First-principles data

formula  space group  system  functional  remark  highest phonon wavenumber at q = 0 (without LO–TO splitting) [cm^-1]
ScHf<sub>2</sub>B<sub>6</sub>  P6/mmm  -  PET-OMAD-S (machine-learned potential)  without LO-TO splitting  778
GeP2  Pa-3  at 4 GPa  DFT (r2SCAN)  without LO-TO splitting  503
Y<sub>6</sub>In<sub>2</sub>GaP<sub>3</sub>  C2/m  biaxially strained by -0.5% in the (010) plane  PET-OMat-S (machine-learned potential)  without LO-TO splitting  308
BSi2P  I-42d  at 2 GPa  DFT (PBEsol)  without LO-TO splitting  778
CaAg<sub>2</sub>TiS<sub>4</sub>  I-4  -  DFT (PBEsol)  without LO-TO splitting  408
CuMgPtSb  F-43m  -  PET-OMAD-S (machine-learned potential)  without LO-TO splitting  235
CsFeF<sub>6</sub>  R-3m  in the CsOsF<sub>6</sub> lattice  DFT (r2SCAN)  without LO-TO splitting  677
In2Ga3BAs6  Pmm2  -  DFT (PBEsol)  without LO-TO splitting  524
Ag<sub>2</sub>HgGeS<sub>4</sub>  I-42m  biaxially strained by -2% in the (001) plane  hybrid DFT (HSE06)  without LO-TO splitting  393
TaNb<sub>4</sub>  R-3m  -  DFT (PBEsol)  without LO-TO splitting  194
Al2Sn2Se3S  Fmm2  -4.5% uniaxial strain along [010], other dimensions held  DFT (PBEsol)  without LO-TO splitting  444
BeAg₂TiSe₄  #121  -  r2SCAN+D3(BJ)  without LO-TO splitting  431
Mg<sub>2</sub>Cd<sub>3</sub>S<sub>4</sub>Se  Imm2  -  DFT (r2SCAN)  without LO-TO splitting  372
tetragonal WO3  P4/ncc  -3% uniaxial strain along [110]  PET-OMAD-S (machine-learned potential)  without LO-TO splitting  1057
Rb<sub>2</sub>NaCaF<sub>6</sub>  Fm-3m  pressurized to 6 GPa  optB88-vdW  without LO-TO splitting  515
Rb<sub>2</sub>LiInBr<sub>2</sub>Cl<sub>4</sub>  P-1  -  DFT (PBEsol)  without LO-TO splitting  332
In3GaNAs3  Amm2  -  DFT (r2SCAN)  without LO-TO splitting  446
BaMg<sub>2</sub>AgZn  I4mm  -  hybrid DFT (HSE06)  without LO-TO splitting  205
MgGa2  P6/mmm  -  BLYP  without LO-TO splitting  137
AgSc<sub>2</sub>In  P4/mmm  in the MgSc<sub>2</sub>In lattice  DFT (PBEsol)  without LO-TO splitting  217
LiCaSb  P4/nmm  -  PET-MAD-S 1.6 (machine-learned potential)  without LO-TO splitting  366
Zr4CdSiC2  P-6m2  -  SevenNet-0 (machine-learned potential)  without LO-TO splitting  482
LaNi<sub>4</sub>Zn  Cmmm  in the LaPd<sub>4</sub>Zn lattice  DFT (r2SCAN)  without LO-TO splitting  178
Hf2CSi  Pmn21  -  DFT (PBEsol)  without LO-TO splitting  583
KLi<sub>2</sub>LaP<sub>2</sub>  P-3m1  -  DFT (PBEsol)  without LO-TO splitting  402
Ta<sub>4</sub>W  R-3m  -1.5% [11-20] uniaxial strain  DFT (PBEsol)  without LO-TO splitting  178
half-Heusler ZrNiGe  -  biaxially strained by +1.5% in the (001) plane  DFT (PBEsol)  without LO-TO splitting  248
Ca3Cd  Pm-3m  -  HISS  without LO-TO splitting  205
In<sub>2</sub>Ga<sub>3</sub>P<sub>2</sub>As<sub>3</sub>  Imm2  -  DFT (r2SCAN)  without LO-TO splitting  349
Co<sub>5</sub>Al<sub>4</sub>Ge  P4/mmm  -  BEEF-vdW  without LO-TO splitting  367
VNbC<sub>2</sub>  Pmm2  -  DFT (PBEsol)  without LO-TO splitting  568
Al<sub>4</sub>SiGe<sub>3</sub>O<sub>14</sub>  R-3m  -  DFT (r2SCAN)  without LO-TO splitting  1025